Calculated properties

Formula  Case  Theory  Remark  Quadrupole coupling C_Q of ¹¹⁵In [MHz]
a-InGaZnO4 (cooling rate 3 K/ps)  In atom (bonded to 5 O; to 6 O without the defect; 3.93 Å from the defect) at an O vacancy holding two H (charge 0; as two H on metals; the missing O was bonded to 1 In, 1 Ga and 1 Zn; nearest metals Zn at 2.1 Å, In at 2.1 Å, Zn at 2.7 Å, Ga at 3.0 Å and Ga at 3.1 Å)  LAK on r2SCAN geometries  such values missed their lab check, which had only other elements; a learned potential made the glass; the sign means little, as η is near 1  -297